clean m-HfO$_2$($\bar{1}$11), surface Hf atom (bonded to 6 O, and to Cl of the adsorbate; 1.0 Å below the adsorbate-free surface's top heavy atom; one of 2 alike) beside intact adsorbed MoO2Cl2, adsorbate coverage of 0.76 per nm²
functional: r²SCAN ΔSCF on r²SCAN+rVV10 geometries
remark: its lab check passed, but had no case like this; less sure for a transition metal in a compound
E$_B$(Hf 4f7/2) − E$_B$(substrate Hf 4f7/2): 0.13 eV
initial-state contribution to the Hf 4f7/2 core-level shift relative to the substrate peak: 0.10 eV
final-state contribution to the Hf 4f7/2 core-level shift relative to the substrate peak: 0.03 eV